DFT results

Calculations on a gain peak (mostly the O-H stretch of OH bonded to Hf) in the infrared difference spectrum (after less before, reacting groups only, field normal to the surface, 20 cm-1 line width) of the step O-HfCl3* + H2O → O-HfCl2(OH)* + HCl (earlier: HfCl4 binds at O-H and loses Cl as HCl) on hydroxylated (101) face of α-cristobalite SiO2 with 4.9 OH nm⁻² present as single silanols (A_cell = 1.6 nm²) with r2SCAN+rVV10 (remark: such values missed their lab check in r2SCAN+rVV10; the product may have lower forms) yield a harmonic wavenumber of 3804 cm-1.

Calculations on the reaction [Ga(H2O)6]³⁺ + HO2⁻ ⇌ [Ga(HO2)(H2O)5]²⁺ + H2O in aqueous solution (ligand, in any protonation state: peroxide) with r2SCAN-D4/SMD//B3LYP-D4 with no outer waters (remark: the same calculation in ωB97M-V/SMD missed its lab check; the method's mean absolute error on like measurements is 8.8 log units) yield a log10 of the binding constant at 25 °C of 21.7.

Calculations on the reaction cyclo[C(C(C)2)CCC(CH3)(O)CHCH]* → cyclo[C(CC)CCC(CH3)(O)CHCH]* + C* on Ru(10-11) with harmonic transition-state theory on rev-vdW-DF2 (remark: this method missed its lab check on barriers) yield a log10 of the forward rate constant in s⁻¹ (200 °C) of 6.2, a log10 of the forward rate constant in s⁻¹ (300 °C) of 7.5, a log10 of the forward rate constant in s⁻¹ (400 °C) of 8.4 and a log10 of the backward rate constant in s⁻¹ (300 °C, per site at unit coverages) of 0.2.

With DD-r2SCAN, we obtain for Ti_Hf in HfZrO4 (Pc, monoclinic) (ordered alloy, lowest-energy configuration for each charge state) (remark: not checked against measurements) a transition level above valence band (-1/-2) of 5.45 eV, a pressure coefficient of the transition level's height above the valence band (-1/-2) of 31 meV/GPa and a pressure coefficient of the transition level's depth below the conduction band (-1/-2) of -17 meV/GPa.